Computed values

W [Im-3m], under isotropic tensile stress / r2SCAN / W–W bond length (most elongated bond, mean linear strain ε = 10%) 3.017 Å